According to r2SCAN, ScTiSi (P-62m) has a magnetization M of 0.4 μB/atom. At the r2SCAN level, antiperovskite Fe<sub>3</sub>RhN (Pm-3m) shows a cell volume per atom of 11 Å^3/atom. According to HSE06, ordered Sc<sub>0.25</sub>Al<sub>0.75</sub>N (Pm-3m) has a cell volume per atom of 9 Å^3/atom. At the r2SCAN level, titanium zinc antimonide (Ti<sub>2</sub>ZnSb<sub>3</sub>) (C2/m) shows a shear modulus of elasticity of 44 GPa and a Young's modulus (Y) of 113 GPa. At the HSE06+D3 level, AgIn<sub>3</sub>Sb<sub>2</sub>Te<sub>2</sub> (P-4m2) shows a magnetization M of 0.0 μB/atom. According to r2SCAN, cesium rhodium aluminum telluride (CsRh<sub>10</sub>Al<sub>8</sub>Te<sub>2</sub>) (Amm2) has a density of 7.48 g/cm3, an energy relative to the most stable decomposition products of 17 meV/atom, a crystal binding energy relative to isolated atoms of 5.23 eV atom⁻¹ and a Fermi-level density of states of 0.30 per eV per atom. At the r2SCAN level, the Y-Ni-Zn compound YNi<sub>4</sub>Zn<sub>2</sub> (I4/mmm) shows a cell volume per atom of 13 Å^3/atom. At the HSE06 level, NdGaGe2O7 (P21/c) (remark: 4f levels left out) shows a calculated minimum direct band gap of 5.12 eV. At the r2SCAN+rVV10 level, Ca<sub>15</sub>Mg<sub>6</sub>Sb<sub>4</sub>As<sub>2</sub>S<sub>12</sub> (P3) shows a magnetization M of 0.0 μB/atom. According to r2SCAN, NaCl-type ErAs has a density of 8.48 g/cm3, an energy relative to the most stable decomposition products of -471 meV/atom and a Fermi-level density of states of 0.08 per eV per atom. According to r2SCAN+rVV10, Na<sub>2</sub>SrBi<sub>3</sub>ReO<sub>13</sub>(0001) (P-3) has an ionization potential (semilocal DFT) of 8.84 eV and a χ (semilocal DFT) of 7.13 eV. According to band alignment in G0W0 (on r2SCAN's bands), a (0001) slab of gallium sulfide (Ga<sub>2</sub>S<sub>3</sub>) (P-3m1) (remark: about 1.6 eV more on a face of like energy) has an IP (G0W0) of 6.35 eV and a depth of the G0W0 conduction band minimum below the vacuum level at the most stable surface of 3.49 eV. At the HSE06 level, SnMoO<sub>4</sub>F<sub>2</sub> (P-1) shows a calculated minimum direct band gap of 4.26 eV and a calculated fundamental gap including spin–orbit effects of 4.21 eV. At the r2SCAN level, hafnium copper mercury boride (Hf<sub>3</sub>CuHgB<sub>5</sub>) (P-3m1) shows a magnetization M of 0.0 μB/atom. According to r2SCAN, TaMnNi2Pt4 (I4/mmm) has a site magnetic moment (max.) of 4.11 μB, a magnetic polarization J of 0.00 T, an abs(P(E<sub>F</sub>)) of 0.00 % and a ferromagnetic stabilization energy relative to the lowest competing magnetic order of -37.6 meV per magnetic atom. At the LDA level, a (10-1) slab of Au-Zn compound Au<sub>5</sub>Zn (C2/m) shows a work function Φ of 5.3 eV. At the PBEsol level, the Cu-Ga-Al compound Cu<sub>34</sub>Ga<sub>11</sub>Al<sub>6</sub> (R3m) shows a magnetization M of 0.0 μB/atom. According to r2SCAN+rVV10, PtCOI2 (C2/c) has a cell volume per atom of 28 Å^3/atom. At the r2SCAN level, ordered Sn<sub>0.75</sub>Ge<sub>0.25</sub>O<sub>2</sub> (Immm) shows a cell volume per atom of 11 Å^3/atom. At the r2SCAN level, a (111) slab of calcium boride (CaB<sub>6</sub>) (Pm-3m) shows a specific surface energy of 2.1 J m-2. According to r2SCAN, the Ti-Ta-Al compound TiTaAl<sub>2</sub> (I4/mmm) has a bulk modulus B<sub>0</sub> of 145 GPa. At the r2SCAN+rVV10 level, yttrium scandium oxide (Y<sub>7</sub>ScO<sub>12</sub>) (C2/c) shows a bulk modulus B<sub>0</sub> of 154 GPa. At the r2SCAN level, the Au-Ga-Al compound Au<sub>3</sub>GaAl<sub>8</sub> (I4/mmm) shows a cell volume per atom of 18 Å^3/atom. At the r2SCAN level, zirconium selenide (Zr<sub>2</sub>Se<sub>3</sub>) (C2/m) shows a bulk modulus B<sub>0</sub> of 71 GPa. According to r2SCAN, LaBN<sub>2</sub>(02-21) (R-3c) has a specific surface energy of 1.4 J m-2. Measurements on LiGaTe2 (chalcopyrite, I-42d) find a band gap of 2.31 eV and a band gap of 2.41 eV (single crystal, 298 K). According to HSE06, lithium gallium telluride (LiGaTe<sub>2</sub>) (P-4m2) has a calculated minimum direct band gap of 1.52 eV and a calculated fundamental gap including spin–orbit effects of 1.22 eV. At the r2SCAN+U level, calcium nickel oxide (CaNi<sub>3</sub>O<sub>6</sub>) (R-3) shows a cell volume per atom of 12 Å^3/atom. At the r2SCAN level, sodium hafnium nitride (NaHf<sub>3</sub>N<sub>4</sub>) (P6<sub>3</sub>/mmc) shows a density of 10.35 g/cm3, an energy relative to the most stable decomposition products of 50 meV/atom and a crystal binding energy relative to isolated atoms of 6.59 eV atom⁻¹. At the r2SCAN level, trigonal KTi8O8N4 (P-3m1, no. 164) shows a density of 3.66 g/cm3, an energy relative to the most stable decomposition products of 69 meV/atom, a crystal binding energy relative to isolated atoms of 6.47 eV atom⁻¹ and a Fermi-level density of states of 0.53 per eV per atom. At the r2SCAN+rVV10 level, a neutral Se vacancy in Sr<sub>3</sub>MgCdAs<sub>2</sub>Se<sub>2</sub> (P2/m) shows a change in net magnetic moment per vacancy of 0.00 μB. At the r2SCAN level, a neutral Ba vacancy in BaPtBi (P-6m2) shows a change in net magnetic moment per vacancy of 0.00 μB. At the r2SCAN level, lutetium scandium phosphide (LuSc<sub>2</sub>P<sub>3</sub>) (P-3m1) shows a cell volume per atom of 20 Å^3/atom.